{"compound": "MgScCu4", "space_group": "F-43m", "system": "-2% uniaxial strain along [111]", "method": "HSE06", "theoretical E_gap [eV]": 0.00}
{"compound": "monoclinic MgMoSe4", "space_group": "#15", "system": "+1.5% equibiaxial strain in (010)", "method": "HSE06", "theoretical E_gap [eV]": 0.35}
{"compound": "thortveitite (Sc2Si2O7)", "space_group": "C2/m", "method": "HSE06", "theoretical E_gap [eV]": 6.37}
{"compound": "IrAsTe", "space_group": "P213", "method": "LDA", "theoretical E_gap [eV]": 0.84}
{"compound": "trigonal Cd3HgZn2Te6", "space_group": "#156", "method": "LC-ωPBE", "theoretical E_gap [eV]": 5.66}
{"compound": "tetragonal B2AsSb", "space_group": "#115", "system": "uniaxial [001] strain of -1.5%", "method": "PBEsol+SOC", "theoretical E_gap [eV]": 0.56}
{"compound": "monoclinic ScBS3", "space_group": "#12", "method": "B3LYP+SOC", "theoretical E_gap [eV]": 2.46}
{"compound": "rhombohedral Pb4SnS4Se", "space_group": "#160", "method": "r2SCAN", "theoretical E_gap [eV]": 0.43}